{"formula": "a-InGaZnO4 (cooling rate 270 K/ps)", "case": "O atom (bonded to 2 In and 1 Ga; 3.53 Å from the defect) at interstitial H (charge +1; as a hydroxyl; nearest metals Ga at 2.3 Å, In at 2.5 Å, Ga at 2.5 Å, Zn at 2.6 Å and Ga at 2.7 Å)", "xc": "r²SCAN", "remark": "not checked against measurements; a learned potential made the glass; without the cell's charged background, about 0.2 eV higher per unit of positive charge; with the core hole its sign may differ", "O 1s binding energy shift without final-state effects, relative to the O average in the defect-free film [eV]": -0.48, "O 1s binding energy shift in the initial-state approximation, relative to the same atom without the defect [eV]": 0.20}